## Cs2SnO3 [Cmcm], (111) surface
DFT-r2SCAN results
E$_{surf}$: 0.44 J m-2